DFT results

* the aqueous reaction HF + Ge(OH)2(OGeH3)2 → GeH3(OH) + GeF(OH)2(OGeH3), undissociated molecules at 1 mol/L in pure water, no explicit solvent: r2SCAN-D4/SMD//B3LYP-D4 (remark: checked against only a few measurements; the continuum hydrates HF too weakly) change in Gibbs energy on reaction at 25 °C -27.5 kJ/mol
* amorphous form of InGaZnO₄, Ga atom (bonded to 4 O; 2.65 Å from the defect) at an O vacancy (charge 0; the missing O was bonded to 1 In, 1 Ga and 1 Zn; nearest metals Zn at 1.7 Å, Ga at 1.7 Å, In at 2.5 Å, Ga at 2.6 Å and In at 2.9 Å): r2SCAN meta-GGA (remark: not checked against measurements; a learned potential made the glass; includes a lasting rearrangement of the glass; with the core hole its sign may differ) Ga 1s binding energy shift in the initial-state approximation, relative to the Ga mean in the pristine film 0.18 eV, initial-state ΔBE(Ga 1s) vs. the same atom without the defect 0.10 eV